{"formula": "TeSe2", "sg": "R-3m", "xc": "r²SCAN+rVV10", "band gap pressure coefficient [meV/GPa]": -143, "calculated volume deformation potential of the band gap aV [eV]": 3.80, "calculated slope of the minimum direct gap vs. ln(V/V0) [eV]": 3.80, "B [GPa]": 26.5}
{"formula": "sibirskite (CaBO2(OH))", "xc": "DFT (r2SCAN)", "band gap pressure coefficient [meV/GPa]": 73.1, "calculated volume deformation potential of the band gap aV [eV]": -5.26, "calculated slope of the minimum direct gap vs. ln(V/V0) [eV]": -5.29, "B [GPa]": 72.0}
{"formula": "lead diselenide (PbSe2)", "sg": "Pnnm", "xc": "r²SCAN+rVV10", "band gap pressure coefficient [meV/GPa]": -206, "calculated volume deformation potential of the band gap aV [eV]": 7.08, "calculated slope of the minimum direct gap vs. ln(V/V0) [eV]": 1.73, "B [GPa]": 34.3}
{"formula": "Rb2PtC2", "sg": "P-3m1", "xc": "DFT (r2SCAN)", "band gap pressure coefficient [meV/GPa]": 37.0, "calculated volume deformation potential of the band gap aV [eV]": -1.04, "calculated slope of the minimum direct gap vs. ln(V/V0) [eV]": -1.02, "B [GPa]": 28.2}
{"formula": "CrTiO4(SO4)", "sg": "P1", "xc": "DFT (r2SCAN)", "band gap pressure coefficient [meV/GPa]": 44.8, "calculated volume deformation potential of the band gap aV [eV]": -1.52, "calculated slope of the minimum direct gap vs. ln(V/V0) [eV]": -1.48, "B [GPa]": 33.9}
{"formula": "trihafnium tetranitride (Hf3N4)", "sg": "Fd-3m", "xc": "DFT (r2SCAN)", "band gap pressure coefficient [meV/GPa]": -7.7, "calculated volume deformation potential of the band gap aV [eV]": 1.78, "calculated slope of the minimum direct gap vs. ln(V/V0) [eV]": 1.60, "B [GPa]": 230, "experimental value": "Hf3N4 (phase not stated): bulk modulus 227 GPa"}
{"formula": "Tl2In3I5", "sg": "C2/m", "xc": "r²SCAN+rVV10", "band gap pressure coefficient [meV/GPa]": -240, "calculated volume deformation potential of the band gap aV [eV]": 4.29, "calculated slope of the minimum direct gap vs. ln(V/V0) [eV]": 4.29, "B [GPa]": 17.9}
{"formula": "Ba2Lu2O5", "sg": "Ima2", "xc": "DFT (r2SCAN)", "band gap pressure coefficient [meV/GPa]": -7.6, "calculated volume deformation potential of the band gap aV [eV]": 0.75, "calculated slope of the minimum direct gap vs. ln(V/V0) [eV]": 0.75, "B [GPa]": 98.0}
{"formula": "TeSO4", "sg": "Ima2", "xc": "DFT (r2SCAN)", "band gap pressure coefficient [meV/GPa]": 0.9, "calculated volume deformation potential of the band gap aV [eV]": -0.03, "calculated slope of the minimum direct gap vs. ln(V/V0) [eV]": 0.05, "B [GPa]": 29.4}
{"formula": "Ba2BiAlTe5", "sg": "Cmc2_1", "xc": "r²SCAN+rVV10", "band gap pressure coefficient [meV/GPa]": -18.8, "calculated volume deformation potential of the band gap aV [eV]": 0.61, "calculated slope of the minimum direct gap vs. ln(V/V0) [eV]": 0.40, "B [GPa]": 32.3}
{"formula": "Mg(NH3)2Br2", "sg": "Pnma", "xc": "r²SCAN+rVV10", "band gap pressure coefficient [meV/GPa]": 120, "calculated volume deformation potential of the band gap aV [eV]": -2.50, "calculated slope of the minimum direct gap vs. ln(V/V0) [eV]": -2.50, "B [GPa]": 20.9}
{"formula": "Ag2CdI4", "sg": "I-42m", "xc": "r²SCAN+rVV10", "band gap pressure coefficient [meV/GPa]": -63.6, "calculated volume deformation potential of the band gap aV [eV]": 1.15, "calculated slope of the minimum direct gap vs. ln(V/V0) [eV]": 1.15, "B [GPa]": 18.1}
{"formula": "AgMnP2S6", "sg": "C2", "xc": "r²SCAN+rVV10", "band gap pressure coefficient [meV/GPa]": -26.4, "calculated volume deformation potential of the band gap aV [eV]": 0.67, "calculated slope of the minimum direct gap vs. ln(V/V0) [eV]": 0.04, "log-log slope of magnetic moment versus volume": 0.27, "B [GPa]": 25.4}
{"formula": "CaAl2SiO6", "sg": "P1", "xc": "DFT (r2SCAN)", "band gap pressure coefficient [meV/GPa]": 43.8, "calculated volume deformation potential of the band gap aV [eV]": -6.22, "calculated slope of the minimum direct gap vs. ln(V/V0) [eV]": -6.21, "B [GPa]": 142}
{"formula": "GdP5", "sg": "P2_1/m", "xc": "DFT (r2SCAN)", "band gap pressure coefficient [meV/GPa]": -21.9, "calculated volume deformation potential of the band gap aV [eV]": 1.40, "calculated slope of the minimum direct gap vs. ln(V/V0) [eV]": 2.51, "log-log slope of magnetic moment versus volume": 0.00, "B [GPa]": 63.7}
{"formula": "BaCdSbH", "sg": "P4/nmm", "xc": "r²SCAN+rVV10", "band gap pressure coefficient [meV/GPa]": -134, "calculated volume deformation potential of the band gap aV [eV]": 4.45, "calculated slope of the minimum direct gap vs. ln(V/V0) [eV]": 4.45, "B [GPa]": 33.1}
{"formula": "2H-aluminum monophosphide", "xc": "DFT (r2SCAN)", "band gap pressure coefficient [meV/GPa]": -8.4, "calculated volume deformation potential of the band gap aV [eV]": 0.76, "calculated slope of the minimum direct gap vs. ln(V/V0) [eV]": -3.60, "B [GPa]": 90.4, "experimental value": "AlP (F-43m): bulk modulus 95 GPa"}
{"formula": "TlC3H2S", "sg": "P-1", "xc": "DFT (r2SCAN)", "band gap pressure coefficient [meV/GPa]": -45.4, "calculated volume deformation potential of the band gap aV [eV]": 0.76, "calculated slope of the minimum direct gap vs. ln(V/V0) [eV]": 0.30, "B [GPa]": 16.8}
{"formula": "BaZnOTe", "sg": "P3m1", "xc": "r²SCAN+rVV10", "band gap pressure coefficient [meV/GPa]": 50.4, "calculated volume deformation potential of the band gap aV [eV]": -2.39, "calculated slope of the minimum direct gap vs. ln(V/V0) [eV]": -2.39, "B [GPa]": 47.3}
{"formula": "ZnSb2", "sg": "P2_1/c", "xc": "r²SCAN+rVV10", "band gap pressure coefficient [meV/GPa]": 19.4, "calculated volume deformation potential of the band gap aV [eV]": -0.91, "calculated slope of the minimum direct gap vs. ln(V/V0) [eV]": -1.23, "B [GPa]": 46.8}
{"formula": "KSn(SO4)F", "sg": "P-1", "xc": "DFT (r2SCAN)", "band gap pressure coefficient [meV/GPa]": -164, "calculated volume deformation potential of the band gap aV [eV]": 3.01, "calculated slope of the minimum direct gap vs. ln(V/V0) [eV]": 0.76, "B [GPa]": 18.4}
{"formula": "Ca2InTaO6", "sg": "C2/m", "xc": "DFT (r2SCAN)", "band gap pressure coefficient [meV/GPa]": 32.8, "calculated volume deformation potential of the band gap aV [eV]": -5.47, "calculated slope of the minimum direct gap vs. ln(V/V0) [eV]": -6.12, "B [GPa]": 167}
{"formula": "Sr2TaMoO6", "sg": "Fm-3m", "xc": "r²SCAN+U", "band gap pressure coefficient [meV/GPa]": -30.3, "calculated volume deformation potential of the band gap aV [eV]": 5.31, "calculated slope of the minimum direct gap vs. ln(V/V0) [eV]": 4.30, "log-log slope of magnetic moment versus volume": 0.30, "B [GPa]": 175}
{"formula": "Ba(BF4)(PF6)", "sg": "P-62m", "xc": "DFT (r2SCAN)", "band gap pressure coefficient [meV/GPa]": 94.5, "calculated volume deformation potential of the band gap aV [eV]": -3.67, "calculated slope of the minimum direct gap vs. ln(V/V0) [eV]": -3.67, "B [GPa]": 38.8}